Compound & Space group & Theory & V/N [Å^3/atom] \\
\hline
Br$_6$CsKPu & Cc & r2SCAN+U & 37.6 \\
Li$_4$MnO$_{12}$VW$_2$ & P1 & r2SCAN+U & 10.0 \\
ScTe$_6$Y$_3$ & R$\bar{3}$ & r2SCAN+rVV10 & 34.5 \\
InLi$_6$Tl$_3$ & P2$_1$/m & r2SCAN & 19.4 \\
GdCuOTe & P4/nmm & r2SCAN & 19.0 \\
Ba$_3$Mg$_7$Zn$_2$ & R$\bar{3}$m & r2SCAN & 29.6 \\
Al$_4$La$_2$Pd$_3$Zn & P$\bar{4}$m2 & r2SCAN & 19.9 \\
C$_{16}$H$_{17}$BrN$_2$O$_4$ & P$\bar{1}$ & r2SCAN+rVV10 & 9.5 \\